Computed values

## Zr2Se3Te (space group Cm), +0.5% biaxial strain in the (100) plane
PBE+D3(BJ) results
density of states N(E) averaged over approximately E_F ± 0.2 eV: 0.137 states/eV per atom
E_strain: 0.369 meV per atom
mean in-plane stress σ_∥ (positive = tensile): 0.523 GPa

## Ni₃Sn₂Sb₂ (space group C2/m)
GGA-PBE results
density of states N(E) averaged over approximately E_F ± 0.2 eV: 0.423 states/eV per atom

## bcc metallic lithium
GGA-PBE results
density of states N(E) averaged over approximately E_F ± 0.2 eV: 0.480 states/eV per atom
average Fermi velocity: 8.394 10⁵ m/s
VRH shear modulus G: 4.32 GPa
Hill-averaged Young's modulus: 11.75 GPa
elastic stiffness c11: 15.09 GPa
elastic stiffness c12: 13.57 GPa
experiment: shear modulus = 4.22 GPa, Young's modulus = 11.5 GPa (bcc), C11 = 13.42 GPa (bcc, single crystal, 298 K), C12 = 11.4 GPa (300 K)

## SiHfS₄ (space group Cmmm)
DFT-LDA results
density of states N(E) averaged over approximately E_F ± 0.2 eV: 0.136 states/eV per atom